Computed values

LAK with a full core hole on r2SCAN geometries run on low-density a-InGaZnO₄ (ρ = 4.75 g/cm³), O atom (of a hydroxyl; neighbours Ga at 1.96 Å (which has 4 O), In at 2.20 Å (6 O), In at 2.49 Å (6 O); H at 0.982 Å; 0.98 Å from the defect) at interstitial H (charge +1; as a hydroxyl; nearest metals Zn at 2.4 Å, Ga at 2.5 Å, Ga at 2.6 Å, In at 2.8 Å and In at 3.0 Å), 1 eV smearing, energy calibration from the experimental ZnO peak position (remark: not checked against measurements; a learned potential made the glass; includes a lasting rearrangement of the glass) finished: O K-edge XANES peak cross-section (only peak) = 1.56 Mb